r2SCAN+rVV10 shifted to the HSE06 gap run on C13H9NOS (space group P2_1, #4) finished: direct-transition absorption onset at α = 1 × 10⁴ cm⁻¹ = 3.34 eV, computed onset–gap separation (E_onset − E_gap) = 0.05 eV, direct-transition absorption onset at α = 10 × 10⁴ cm⁻¹ = 3.34 eV, 589 nm absorption coefficient due to k-conserving transitions = 0.00 per μm, ideal solar cell efficiency η (thickness L = 0.5 μm, direct absorption) = 1.7 %